First-principles data

According to DFT-PBEsol, Pb3Zn2SeTe4 [R3m] has a lattice constant a of 4.256 Å, a lattice constant c of 53.20 Å, a density of 8.010 g/cm³ and a mean distance to the nearest neighbour of 2.980 Å.
According to GLLB-SC, Ga3BP4 [I-42m] has an electron effective mass of 0.32 m_e.